First-principles data

At the PET-OMAD-S (machine-learned potential) level, the (001) surface of epsilon-Cu3Sn [Pmmn] (4.8 Å film) shows a surface energy of 0.82 J/m2. According to optB88-vdW, a Bi-on-As substitution (Bi_As) in CuGa3As2Se2 [P-4m2] (site fraction 1/8) (remark: doubtful: it includes the strain energy of another functional's geometry) has a substitution energy of 1.19 eV.